[r2SCAN] hexagonal potassium lanthanum oxide (KLaO₂) (space group P6₃/mmc, no. 194): net magnetic moment μ = 0.0 μB/atom
[r2SCAN] rhombohedral Ba₂Mg₁₅Pd₂ intermetallic (space group R-3m, no. 166): net magnetic moment μ = 0.0 μB/atom
[r2SCAN] TlAuF4 (space group Immm): net magnetic moment μ = 0.0 μB/atom
[r2SCAN] Rh3Te8 (space group R-3): net magnetic moment μ = 0.0 μB/atom
[r2SCAN+rVV10] orthorhombic K₂Ag₂GeS₄ (space group Fddd, no. 70): net magnetic moment μ = 0.0 μB/atom
[r2SCAN+D4] triclinic (HNO₃)₂(Cl₂) (space group P-1, no. 2): net magnetic moment μ = 0.0 μB/atom
[r2SCAN+U] SrCu2FeO4 (space group P42/mmc): net magnetic moment μ = 0.3 μB/atom
[r2SCAN+U] KNaCrO4 (space group Imma): net magnetic moment μ = 0.0 μB/atom
[r2SCAN] rhombohedral calcium uranium oxide (Ca₃UO₆) (space group R3, no. 146): net magnetic moment μ = 0.0 μB/atom
[r2SCAN+U] Fe2V2O7 (space group P-1): net magnetic moment μ = 0.0 μB/atom
[r2SCAN+rVV10] monoclinic MnSb₄Se₇ (space group C2/m, no. 12): net magnetic moment μ = 0.0 μB/atom
[HSE06] monoclinic Lu₄Zr₂O₇N₂ (space group C2/m, no. 12): net magnetic moment μ = 0.0 μB/atom
[r2SCAN+U+rVV10] Cr2BF9 (space group P4132) (remark: the magnetic order is undecided): net magnetic moment μ = 0.5 μB/atom
[r2SCAN+rVV10] (H3O)Br·H2O (space group P-1): net magnetic moment μ = 0.0 μB/atom
[r2SCAN] monoclinic Pb₂CoTeO₆ (space group C2/m, no. 12): net magnetic moment μ = 0.0 μB/atom
[HSE06+D3] triclinic PtBrCl (space group P-1, no. 2): net magnetic moment μ = 0.0 μB/atom
[r2SCAN+U] FeSb3O8 (space group Amm2) (remark: the magnetic order is undecided): net magnetic moment μ = 0.0 μB/atom
[r2SCAN+U] CoI2 (space group C2): net magnetic moment μ = 0.0 μB/atom
[HSE06] Ca2TiGeO6 (space group P4/m): net magnetic moment μ = 0.0 μB/atom
[r2SCAN+D4] TeClF5 (space group P-1): net magnetic moment μ = 0.0 μB/atom
[r2SCAN+rVV10] tetragonal CsBa₂SnS₄Cl (space group I4/mcm, no. 140): net magnetic moment μ = 0.0 μB/atom
[PBE] orthorhombic yttrium platinum silicide (YPtSi) (space group Pnma, no. 62): net magnetic moment μ = 0.0 μB/atom
[r2SCAN] NiZn5Ga (space group C2/m): net magnetic moment μ = 0.0 μB/atom
[HSE06] triclinic Nb(BO₃)(TeO₃) (space group P-1, no. 2): net magnetic moment μ = 0.0 μB/atom
[r2SCAN] hexagonal magnesium copper phosphide (MgCuP) (space group P6₃/mmc, no. 194): net magnetic moment μ = 0.0 μB/atom
[PBE] hexagonal rhodium arsenide (Rh₁₂As₇) (space group P-6, no. 174): net magnetic moment μ = 0.0 μB/atom
[r2SCAN] hexagonal cobalt zinc germanide (Co₃ZnGe₂) (space group P6/mmm, no. 191): net magnetic moment μ = 0.0 μB/atom
[PBE] orthorhombic uranium tantalum boride (UTaB₄) (space group Cmmm, no. 65): net magnetic moment μ = 0.0 μB/atom
[r2SCAN] trigonal ZnInON (space group P3m1, no. 156): net magnetic moment μ = 0.0 μB/atom
[r2SCAN+U] monoclinic Rb₂Mn₂HF₅ (space group Cm, no. 8): net magnetic moment μ = 0.0 μB/atom
[r2SCAN] La2Mn2Co15 (space group R-3m): net magnetic moment μ = 1.7 μB/atom
[r2SCAN+U] cubic Pb₂MnTeO₆ (space group Fm-3m, no. 225): net magnetic moment μ = 0.0 μB/atom